{"formula": "tetragonal SnHf2SiO8", "sg": "I-4m2", "case": "+3% biaxial strain in the (001) plane, other dimensions held", "xc": "GGA-PBE", "mean nearest-neighbour distance [angstrom]": 1.879, "shortest center-to-vertex distance in the Si coordination polyhedron [angstrom]": 1.674, "longest Si–X distance (X = first-shell neighbor) [angstrom]": 1.674}
{"formula": "rhombohedral Ga2In2P3As", "sg": "R3m", "xc": "LDA", "calculated minimum direct band gap [eV]": 0.252}
{"formula": "orthorhombic Ta3CB2", "sg": "Amm2", "xc": "PET-OMAD-S (machine-learned potential)", "cell volume per atom [A^3/atom]": 11.8}
{"formula": "orthorhombic NiCoPtSi6", "sg": "Imm2", "xc": "PET-OMat-S (machine-learned potential)", "bulk modulus K [GPa]": 163}